{"compound": "amorphous ternary oxide containing indium and gallium in a mole ratio of 1 to 1", "system": "O atom (bonded to 2 In and 1 Ga; 3.19 Å from the defect) at an O vacancy (charge 0; the missing O was bonded to 1 In and 2 Ga; nearest metals Ga at 1.6 Å, In at 1.6 Å, Ga at 2.7 Å, Ga at 3.0 Å and In at 3.2 Å)", "method": "LAK on r2SCAN geometries", "remark": "such values missed their lab check; a learned potential made the glass; the sign means little, as η is near 1", "oxygen-17 quadrupolar coupling C_Q [MHz]": 3.95}